First-principles data

With SevenNet-l3i5 (machine-learned potential), we obtain for ordered FeSe0.75Te0.25 (space group Pmm2, No. 25) (+2% (001) biaxial strain) a volume of 16.6 Å³ per atom.
Calculations on AuGaAsCl (space group I212121) with MACE-MPA-0 (machine-learned potential) yield a shear modulus (Hill average) of 9.95 GPa, a Young's modulus (Hill average) of 26.13 GPa, a Poisson's ratio (Hill average) of 0.313, a longitudinal speed of sound in a polycrystal of 2.581 km/s, a transverse speed of sound in a polycrystal of 1.347 km/s and an elastic Debye temperature of 146.8 K.
Calculations on ordered Na0.75Li0.25S (space group P-3m1, No. 164) (+1.2% (0001) biaxial strain) with LDA yield a mean electron mass of 0.76 electron masses.
Calculations on GeW (space group P-6m2, No. 187) with GGA-PBEsol yield a density of states within about 0.2 eV of the Fermi level of 0.294 states/eV per atom and a mean Fermi velocity of 4.916 10⁵ m/s.
Calculations on O3SiZn (space group R3c, No. 161) with rigid-ion Morse (force field) (remark: without LO-TO splitting) yield a top optical phonon of 936 cm⁻¹.
Calculations on ordered Zr0.25Ti0.75N (space group R-3m, No. 166) (-1.5% (0001) biaxial strain) with PET-OMat-S (machine-learned potential) yield a volume of 10.1 Å³ per atom.
Calculations on Pt2Si2VZr (space group Pmn2_1, No. 31) (spin-restricted) with LDA yield a density of states within about 0.4 eV of the Fermi level of 0.642 states/eV per atom.
With LAK, we obtain for Fe2MnNi5Pt4 (space group Pmmm, No. 47) (remark: doubtful: it includes the strain energy of another functional's geometry) an energy of formation of -0.32 eV per atom.
With LDA (VWN), we obtain for BaSrHfTiO6 (space group F-43m) a calculated smallest direct gap of 2.411 eV.
Calculations on Sn3Ge4C (space group P3m1) (-2.25% biaxial strain in the (10-10) plane) with revPBE yield a density of states within about 0.2 eV of the Fermi level of 0.127 states/eV per atom.
With GGA-PBE, we obtain for a free-standing 2D crystal of AsNiS3 an electron affinity of 5.00 eV.
With GGA-PBEsol, we obtain for CuPt-ordered GaP0.5As0.5 (space group R3m, No. 160) (+1% (0001) biaxial strain) (remark: without LO-TO splitting) a top optical phonon of 348 cm⁻¹.
With r²SCAN, we obtain for a sheet of GeSe2 (+0.8% biaxial strain in its plane) an electron affinity of 5.76 eV.
Calculations on Sr2CdWO6 (space group Imm2) with GGA-PBEsol yield an energy of formation of -2.39 eV per atom.
Calculations on La4Rh3 (space group I-43d) (+1.5% biaxial strain in the (110) plane, other dimensions held) with r²SCAN yield a density of states within about 0.4 eV of the Fermi level of 0.555 states/eV per atom, an energy relative to the unstrained cell of 4.312 meV/atom and a mean in-plane stress, positive in tension of 1.877 GPa.
With PBE+D3(BJ), we obtain for MoS4V (space group P-6m2, No. 187) (+3% biaxial (0001) strain at constant perpendicular cell length) a mean distance to the nearest neighbour of 2.395 Å, a shortest distance from V to its first shell of neighbours of 2.371 Å and a longest distance from V to its first shell of neighbours of 2.371 Å.
Calculations on a free-standing 2D crystal of GaIn2Sc3Se6Te3 with GGA-PBE (remark: doubtful) yield an electron affinity of 5.13 eV.
With rev-vdW-DF2, we obtain for MnPSe3 (space group C2/m, No. 12) (with the lattice vectors of MnPS3) a net moment of 0.00 μB per atom.
With MACE-MPA-0 (machine-learned potential), we obtain for Ge3Si (space group C2/m) (+2% uniaxial strain along [001]) an energy relative to the unstrained cell of 3.194 meV/atom and a uniaxial stress, positive in tension of 2.261 GPa.
With GGA-PBEsol, we obtain for Ge3C (space group P-4m2) a bulk modulus of 102 GPa.
With r²SCAN, we obtain for CdMgTe3Zn (space group P3m1, No. 156) a static permittivity of 9.5.
With MACE-MPA-0+D3(BJ) (machine-learned potential), we obtain for Y4AsO4Cl (space group P2/m) (+0.5% uniaxial strain along [010]) an energy relative to the unstrained cell of 0.152 meV/atom and a uniaxial stress, positive in tension of 0.569 GPa.
Calculations on VN (space group P63/mmc) with r²SCAN (remark: doubtful) yield a mean Fermi velocity of 2.549 10⁵ m/s.
Calculations on BaO6PbTi2 (space group P4/mmm, No. 123) with GGA-PBE (remark: doubtful) yield a hole mass (harmonic mean over directions) of 1.521 m_e.
With GGA-PBEsol, we obtain for HfO8SiTiZr (space group P2, No. 3) (+2% biaxial (100) strain at constant perpendicular cell length) (remark: doubtful) a hole mass (harmonic mean over directions) of 3.279 m_e.
With vdW-DF-cx, we obtain for Li2PbSn (space group P4/mmm) (+3% uniaxial strain along [110]) a uniaxial stress, positive in tension of 1.114 GPa.
With MACE-MPA-0 (machine-learned potential), we obtain for ordered Sn0.5Si0.5O2 (space group Cmmm, No. 65) (+2.4% biaxial (010) strain at constant perpendicular cell length) (remark: without LO-TO splitting) a top optical phonon of 781 cm⁻¹.
With GGA-PBE, we obtain for BiBr6Cs2Tl (space group Fm-3m, No. 225) (-2.4% (001) biaxial strain) a volume of 42.4 Å³ per atom.
Calculations on Al2CoCu (space group P4/mmm, No. 123) with PET-OMat-S (machine-learned potential) yield a volume of 12.4 Å³ per atom.
Calculations on Al2CoLa (space group Cmmm, No. 65) with PET-OMat-S (machine-learned potential) yield a lowest optical phonon at the zone centre (negative if imaginary) of 54.99 cm⁻¹.
Calculations on ordered CuIn0.5Al0.5O2 (space group P-3m1, No. 164) (-1% uniaxial strain parallel to [0001]) with MACE-MPA-0 (machine-learned potential) yield a volume of 12.2 Å³ per atom.
Calculations on Mo3NbS8 (space group Imm2, No. 44) (+0.8% (010) biaxial strain) with GFN1-xTB (tight binding) yield a volume of 17.6 Å³ per atom.